Formula	Symmetry	Case	Functional	Remark	Result
the gas-phase dissociative ionization e⁻ + GeFCl3 → GeFCl2⁺ + Cl + 2 e⁻	-	-	r²SCAN-D4//ωB97X-D3(BJ)	not checked against measurements	E_th (thermochemical, 0 K) 12.77 eV
OH/fluorinated m-HfO2(-111) (18.3 F nm⁻²)	-	molecularly adsorbed at 0.76 per nm²	HSE06-D3//r²SCAN+rVV10	not checked against measurements; the surface is metastable, as it has a lower form; a bond of the surface opens	adsorption energy, defined as E(adsorbate/surface) − E(surface) − E(free adsorbate) -0.70 eV
amorphous ternary oxide containing indium and zinc in a mole ratio of 1 to 2	-	O atom (bonded to 4 Zn; 3.59 Å from the defect) at an O vacancy holding one H (charge -1; as H on metal; the missing O was bonded to 1 In and 3 Zn; nearest metals In at 1.9 Å, Zn at 1.9 Å, Zn at 2.3 Å, Zn at 2.4 Å and Zn at 3.6 Å)	LAK on r²SCAN geometries	such values missed their lab check; a learned potential made the glass; it may ionize in a larger cell; metals trap two of the electrons, and in HSE06 such forms are almost never as stable as charge +1	¹⁷O C_Q 2.12 MHz
a-InGaZnO (In:Ga:Zn = 5:1:3)	-	O atom (bonded to 2 In, 1 Ga and 1 Zn; 3.87 Å from the defect) at interstitial H (charge +1; as a hydroxyl; nearest metals Zn at 2.3 Å, In at 2.6 Å, In at 2.7 Å, In at 2.7 Å and Zn at 3.0 Å)	LAK on r²SCAN geometries	such values missed their lab check; a learned potential made the glass	¹⁷O C_Q 1.09 MHz
Mo_4 cluster on clean Si-Co-Si-trilayer-terminated CoSi2(111)	-	no reaction with the surface	r²SCAN+rVV10	this method missed its lab check; the flat form isn't level	energy of the heaped or upright form less the flat-lying form 0.61 eV
SiH2Br2_ads → SiHBr2_ads + H_ads on silicon-terminated TaSi2(10-12)	-	-	harmonic transition-state theory on optB88-vdW//rev-vdW-DF2	the same calculation in rev-vdW-DF2 missed its lab check on barriers; it probably has a faster way to split	base-10 logarithm of the forward reaction rate constant in s⁻¹ at 200 °C 13.0; base-10 logarithm of the forward reaction rate constant in s⁻¹ at 300 °C 13.1; base-10 logarithm of the forward reaction rate constant in s⁻¹ at 400 °C 13.1; log10(k_rev/s⁻¹) at 300 °C, per site at unit coverages 9.2; base-10 logarithm of the reactive sticking coefficient at 300 °C 0.0
Ag_Al defect 2.2 Å beneath the Al/Rh-terminated (110) surface of RhAl	-	-	r²SCAN+rVV10 on rescaled rev-vdW-DF2 geometries	the same calculation in rev-vdW-DF2 missed its lab check on pure metals	Ag_Al defect formation energy with chemical potentials from solid Ag and solid Al 3.28 eV; E_seg (vs. equivalent site 4.3 Å deep, negative when this site is preferred) 0.25 eV
amorphous InGaZnO4 (6.9 OH/nm²)	-	etch step *In + *OH + HF(g) + H2O(g) → *In-F + H2O(g) + H2O(g) (HF turning OH into H2O, with H2O as the proton's relay, with its F going to In), lateral cell area of 1.16 nm²	HSE06-D3(BJ)//r²SCAN+rVV10	not checked against measurements; one patch of a glass that a learned potential made; the surface is metastable, as it has a lower form	E_ads of both molecules together before reaction (negative if bound) -1.71 eV; overall reaction energy, separated reactants to separated products -0.45 eV; ΔE_rxn (separated reactants → adsorbed products, before desorption) -1.63 eV; total desorption energy of both volatile products 1.18 eV
V_O-2H complex in a-InGaZnO with In:Ga:Zn = 3:1:2	-	-	HSE06 (relaxed in HSE06)	a learned potential made the glass; not checked against measurements; in r2SCAN it would probably ionise first at some sites	σ(E_a,min) over sites for a single metal-to-metal H hop, q = 0 0.28 eV
dissociative electron ionisation of an isolated Si(SiH3)F3 molecule into SiF3⁺, neutral SiH3 and 2 outgoing electrons	-	-	PBE0-D3(BJ)//ωB97X-D3(BJ)	not checked against measurements	E_th (thermochemical, 0 K) 12.66 eV
the reaction MoO(CH3)Cl* → Mo(CH3)Cl* + O* on Mo(110)	-	-	rev-vdW-DF2	this method missed its lab check	forward barrier E_a,fwd, referenced to the adsorbed reactant 0.29 eV
gas-phase dissociative ionization e⁻ + triaz → (CH3)2CHNNN + iPr⁺ + 2 e⁻	-	parent molecule: the neutral radical of the 1,3-diisopropyltriazenido ligand	r²SCAN-D4//ωB97X-D3(BJ)	not checked against measurements	E_th (thermochemical, 0 K) 7.96 eV
TiN (titanium mononitride)	Fm-3m	Zn dissolved, chemical-potential range limited by precipitation of the pure elements or by vacancies forming spontaneously, without other compounds as competing phases	PBEsol on r²SCAN geometries	the same calculation in r2SCAN missed its lab check	Q (V_N mechanism, equilibrium, Ti-rich, from the most stable site) 3.87 eV; equilibrium activation energy for diffusion by the N vacancy mechanism, relative to its most stable site (N-rich limit) 11.49 eV
the gas-phase dissociation SnH(NH2) → Sn(NH2) + H	-	-	ωB97M-V//ωB97X-D3(BJ)	not checked against measurements	bond dissociation energy at 0 K 2.70 eV
aqueous In-Sb scission with HBr as the etching species (InCl2(H2O)-SbH2 cluster for InSb)	-	3 extra explicit H2O, [etchant] = 1 M (pre-associated), not the lowest path found, metal first coordinates the incoming group	r²SCAN-D4/SMD//B3LYP-D4	this method missed its lab check; the metal has fewer neighbors than in many solids, so may react far more easily than its film; the metal may hold too few waters; ωB97M-V's barriers on metals are below measured ones	Gibbs energy of activation at 25 °C taken as the largest increase from the reactants or any preceding minimum 86.5 kJ/mol
gaseous In(MeCp)Me2	-	name: dimethyl(methylcyclopentadienyl)indium	r²SCAN-D4//ωB97X-D3(BJ)	not checked against measurements	vertical ionisation energy (VIE) 7.51 eV; first adiabatic ionization energy 7.02 eV; AEA (anion rearranges) 0.65 eV; anion VDE (rearranged anion structure) 1.43 eV
the reaction SiH2F* → SiH2* + F* on Rh(211)	-	-	optB88-vdW//rev-vdW-DF2	not checked against measurements; a bond is so stretched that an adsorbate may be little more than its pieces	reaction energy E_rxn, non-interacting separate adsorbates 0.55 eV
bare W(110)	-	reaction Ti(NMe2)4 → C8H23N4Ti* + H* (by C-H scission; Ti(NMe2)4 = tetrakis(dimethylamido)titanium), 1.13 nm² cell, gas at 10 Pa	transition-state theory on rev-vdW-DF2//r²SCAN+rVV10	this method missed its lab check on sticking probabilities	Arrhenius activation energy at 250 °C, relative to the adsorbed state 0.24 eV; log10 of the forward rate constant from the adsorbed state (s⁻¹) at 250 °C 10.8; log10(k_rev/s⁻¹) at 250 °C 1.4; log10 γ (γ = reaction probability per collision) at 250 °C 0.0
HCl/θ-CuAl2(001) (Al-terminated)	-	-	rev-vdW-DF2	this method missed its lab check; some starts fell apart, so it may be short-lived	energy of adsorption (negative = exothermic) -0.23 eV
Ag3O	P-31m	r2SCAN structure	LAK + Boltzmann transport with a constant relaxation time	the same calculation in r2SCAN missed its lab check on Hall coefficients for a constant mean free path; it has a gap, or nearly one, in some functional, so may be no metal; a component's sign depends on the scattering that is assumed	ordinary low-field Hall coefficient R_H for B ∥ a at 295 K (negative for electrons) -151 ×10⁻¹⁰ m³/C; ordinary Hall coefficient R_0 in the low-field limit (T = 295 K, H ∥ c, negative for electrons) -88.5 ×10⁻¹⁰ m³/C; direction-averaged ordinary low-field Hall coefficient R_H at 295 K (negative for electrons) -130 ×10⁻¹⁰ m³/C
hydroxylated m-ZrO2(-111) with 4.5 bridging OH/nm²	-	reaction O-H* + Ru(tmm)(CO)3 → O-Ru(CO)3(tmm·H)* (Ru(tmm)(CO)3 = tricarbonyl(trimethylenemethane)ruthenium) at a full inhibitor layer of bis(dimethylamino)dimethylsilane (bound by SiMe2(NMe2)2 + H* → SiC4H12N* + C2H7N; 2.3 per nm²), less one molecule per cell,, 10 Pa gas pressure, 1.33 nm² cell	transition-state theory on rev-vdW-DF2//r²SCAN+rVV10	not checked against measurements; the product can fall back, so it assumes a further step that takes 1 s; with estimated vibrations	log10 of the net rate per site in s⁻¹ at 150 °C, for this reaction in the absence of competing ones -12.5; log10 of the net rate per site in s⁻¹ at 250 °C, for this reaction in the absence of competing ones -12.7; log10 of the net rate per site in s⁻¹ at 350 °C, for this reaction in the absence of competing ones -12.8
amorphous organosilicate dielectric (SiCOH) averaging 0.33 methyl groups per silicon atom (simulated as Si30C10O55H30)	-	one HF molecule, min.-energy site, 1 cell, d(center–nearest atom) = 2.65 Å in pristine glass, min. contact d(H···O) = 1.70 Å	r²SCAN+rVV10	not checked against measurements; the glass is a bond-switching model	E_sol (vs. free gas, < 0 if bound) -0.55 eV; E_sol(with ZPE) − E_sol(without ZPE) 0.07 eV
anatase TiO2 (001) (bulk I41/amd, free-standing slab, 6 cation layers)	-	(2×2) surface cell of 57 Å², 8 H2O adsorbed per side	LDA on r²SCAN+rVV10 geometries	the same calculation in r2SCAN+rVV10 missed its lab check	surface energy per unit area (mean of both faces, relative to the crystal and free H2O at 0 K) -1.53 J/m²; integral adsorption energy per H2O, starting from the uncovered film (negative for exothermic uptake) -1.273 eV
OH-terminated amorphous SiO2 (4.1 OH nm⁻²)	-	reaction SiMe(NMe2)3 → SiC7H21N3(H)* (in which the surface's O-H bond parts, with what it took from the surface in brackets; SiMe(NMe2)3 = tris(dimethylamino)(methyl)silane), 10 Pa gas pressure, 1.45 nm² cell	transition-state theory on r²SCAN+rVV10	this method missed its lab check on sticking probabilities; one patch of a glass that a learned potential made; the reference surface relaxed to a lower form; the slab has a lower form	log10(k_rev/s⁻¹) at 250 °C 9.9
Si at the Rh(111)/TaN(0001) coincidence interface with Ta-terminated WC-type TaN	-	solute occupying the most compressed Rh site, one per 1.00 nm², surface cells matched 16:13, rotated by 13.9°, TaN strained 1.5% and 1.5%	r2SCAN meta-GGA	not checked against measurements; an idealized interface, with no sites tried inside the TaN	ΔE_seg (bulk Rh substitutional reference, negative = exothermic segregation) 0.03 eV
Si3N4 (silicon nitride)	P63/m	β-Si3N4 structure, uniaxial strain perpendicular to (11-20), in-plane lattice parameters fixed	r2SCAN meta-GGA	-	frequency of the softest non-translational phonon mode in a small supercell under 18% tensile strain (negative values denote imaginary modes) 5.34 THz
P42/nmc ZrO2 containing 12.5 cation% Gd, 6.25 cation% Si and compensating vacancies on 3.12% of O sites	-	stress-free, Zr26Gd4Si2O62 SQS supercell, one configuration	r2SCAN meta-GGA	the same calculation in r2SCAN+rVV10 missed its lab check; the polar phase is strongly distorted; the tetragonal cell is distorted, and is tetragonal only on average	energy relative to the polar o-phase (Pca2_1) -61.4 meV per formula unit
MoP (molybdenum phosphide)	P-6m2	free-standing (11-20) slab, 1.78 nm thick,, number of atomic layers N = 11	PBEsol on rescaled r²SCAN geometries	this method missed its lab check on elements' work functions	Φ 4.63 eV
cyclo[C(CH2)CCHCHCH] adsorbed on Si-terminated ZrSi2(021) (axes c < a < b)	-	-	r²SCAN+rVV10//rev-vdW-DF2	the same calculation in rev-vdW-DF2 missed its lab check	formation energy w.r.t. CH4(g) + H2(g) 6.40 eV
TiAl	P4/mmm	randomly placed interstitial O atoms, 11.8 per 100 lattice sites	GGA-PBEsol	-	Fermi-level DOS per atom 0.71 states/(eV atom)
α-tellurium dioxide	-	interstitial aluminum, at the chemical-potential limit giving the lowest formation energy, Δμ(Al) = -5.97 eV (elemental reference)	r²SCAN with HSE06 band edges	a lower state may be missing; not checked against measurements	formation energy E_f of the defect with charge +3 for a Fermi level at the top of the valence band -3.09 eV; formation energy E_f of the defect with charge +2 for a Fermi level at the top of the valence band -0.62 eV; formation energy E_f of the defect with charge +1 for a Fermi level at the top of the valence band 1.42 eV; E_form (E_F at midgap) 3.16 eV
oxygen vacancy in amorphous Ga–Zn–O (Ga:Zn = 2:1)	-	averaged across samples, E_F at the CBM, relative to half the O2 energy	HSE06 hybrid DFT	a learned potential made the glass; not checked against measurements	formation energy of the most favorable site in the +2 charge state 3.37 eV; formation energy of the most favorable site in the 0 charge state 2.78 eV